Computed values

r2SCAN+rVV10 run on restructured bare (001) surface of monoclinic HfO2 following uptake of 11.4 HBr per nm², in-plane supercell area: 1.05 nm2 (remark: a rebuilt layer, which a real surface needn't reach) finished: d_H-O (avg.), added H bound to 1 O = 0.977 Å